First-principles data

Formula	Symmetry	System	Functional	Result
CoNi2Zn intermetallic	R-3m	(11-20) surface plane, 5.0 Å film	HSE06	calculated Eg 0.00 eV
YScPt4Al2 intermetallic	P-6m2	neutral aluminum on the yttrium site, 32-atom cell	r2SCAN	mean radial displacement of the defect's first coordination shell (positive outward) -0.065 Å; maximum host-atom displacement 0.178 Å